{"formula": "Ti(N(CH3)2)Cl2 adsorbed on Ti5Si3(0001) terminated by both Si and Ti atoms", "xc": "rev-vdW-DF2", "remark": "the program warned about an electronic state", "shortest titanium-titanium bond from adsorbate to surface [Å]": 2.66, "d_min(Ti–Si), adsorbate Ti to surface Si [Å]": 2.75, "d_min(N–Ti), adsorbate N to surface Ti [Å]": 2.15, "d_min(Cl–Ti), adsorbate Cl to surface Ti [Å]": 2.46, "d_Ti–N of the adsorbed species [Å]": 2.11, "d_C–N of the adsorbed species [Å]": 1.49}